reaction Ru(Me-amd)2(CO)2* → Ru(Me-amd)2(CO)* + CO* on Al-terminated RuAl(100) precovered with 22.3 Ru per nm², 1.61 nm² cell, Me-amd: N,N'-dimethylacetamidinate
functional: rev-vdW-DF2
remark: the program warned about an electronic state; the search may have missed a lower arrangement of the layer
d(Ru–C) at the transition state for the bond being cleaved: 2.45 Å
ν‡ (magnitude of the imaginary frequency, fixed slab): 171 cm⁻¹
net Bader charge of the adsorbate at the transition state: -1.07 e
ΔE_ZPE‡ for the forward reaction: 0.00 eV